* BaPbAlTaO<sub>6</sub> (space group I-4m2), N replacing O, substituted fraction x = 1/18: r2SCAN+rVV10 net spin moment of the cell 1 μB, largest spin moment on one atom 0.606 μB
* rhombohedral FeF<sub>3</sub> (space group R-3c), neutral Kr interstitial, 32-atom supercell: PBEsol (remark: not the ground state; doubtful) net spin moment of the cell 40 μB, largest spin moment on one atom 4.169 μB
* rock-salt RbH (space group Fm-3m), neutral H vacancy, 32-atom cell: LDA net spin moment of the cell 1 μB, largest spin moment on one atom 0.168 μB
* ordered Mg<sub>0.4</sub>Zn<sub>0.6</sub>O (space group R3m), N replacing O (site 4 of 5), 20% N doping: PBE+D3(BJ) net spin moment of the cell 0.966 μB, largest spin moment on one atom 0.970 μB
* beta-Si<sub>3</sub>N<sub>4</sub>, neutral Li interstitial, 28-atom supercell: PBE (remark: doubtful) net spin moment of the cell 0.007 μB, largest spin moment on one atom 0.000 μB
* GeSb<sub>2</sub>Te<sub>4</sub>, neutral missing Sb atom (site 2 of 2) in a sheet, 28-atom supercell: PBEsol (remark: doubtful: the moment doesn't fit the electron count, so bands are partly filled on this k-mesh) net spin moment of the cell 0.775 μB, largest spin moment on one atom 0.109 μB
* CaCd<sub>2</sub>As<sub>2</sub> (space group P-3m1), neutral Cd self-interstitial, 30-atom supercell: PBE (remark: doubtful) net spin moment of the cell 0.203 μB, largest spin moment on one atom 0.037 μB
* Ba<sub>2</sub>FeNbO<sub>6</sub> (space group P4/mmm), neutral missing O atom (next to 1 Fe and 1 Nb), 30-atom supercell: HSEsol (remark: not the ground state) net spin moment of the cell 13.64 μB, largest spin moment on one atom 3.965 μB
* hexagonal Ni<sub>3</sub>Sn, neutral missing Sn atom, 24-atom supercell: PBEsol (remark: doubtful) net spin moment of the cell 0.544 μB
* MgScGaO<sub>4</sub> (space group R3m), Au replacing Mg, substituted fraction x = 1/4: PBEsol net spin moment of the cell 0.978 μB, largest spin moment on one atom 0.428 μB
* rutile SnO<sub>2</sub> (space group P4<sub>2</sub>/mnm), neutral missing Sn atom, 24-atom supercell: r2SCAN+rVV10 net spin moment of the cell 4 μB, largest spin moment on one atom 0.593 μB
* ordered Al<sub>0.5</sub>Ga<sub>0.5</sub>P (space group P-4m2), neutral missing Al atom, 32-atom supercell: PBEsol (remark: doubtful: the moment doesn't fit the electron count, so bands are partly filled on this k-mesh) net spin moment of the cell 1.889 μB, largest spin moment on one atom 0.160 μB
* LaYNb<sub>2</sub>O<sub>8</sub> (space group C2), neutral missing Nb atom (site 1 of 2), 24-atom supercell: PBE net spin moment of the cell 1 μB, largest spin moment on one atom 0.393 μB
* Zr2MoWO10 (space group Cm), N substituting for O (site 7 of 8), 5% N: PBE net spin moment of the cell 1 μB, largest spin moment on one atom 0.687 μB
* NbCl<sub>4</sub> (space group C2/m), Te replacing Cl (site 1 of 3), substituted fraction x = 1/24: vdW-DF-cx net spin moment of the cell 1 μB, largest spin moment on one atom 0.339 μB
* ordered W<sub>0.5</sub>Mo<sub>0.5</sub>SSe (space group P-6m2), Sb replacing W, 25% Sb doping: PBE+D3(BJ) (remark: doubtful) net spin moment of the cell 0.164 μB, largest spin moment on one atom 0.025 μB